Computed values

cubic Sc2O3 (Ia-3), interstitial K
functional: DD-RSH-CAM
nearest-neighbour K–O distance, charge state +1: 2.33 Å
nearest-neighbour K–O distance, charge state 0: 2.31 Å

TiZrPb2O6 (R3m), K dopant on a Zr site (KZr)
functional: DD-RSH-CAM
remark: this charge state isn't settled
nearest-neighbour K–O distance, charge state +1: 2.39 Å
off-center distance of the K dopant, charge state +1: 0.61 Å
nearest-neighbour K–O distance, charge state 0: 2.44 Å
off-center distance of the K dopant, charge state 0: 0.84 Å
nearest-neighbour K–O distance, charge state -1: 2.47 Å
off-center distance of the K dopant, charge state -1: 0.85 Å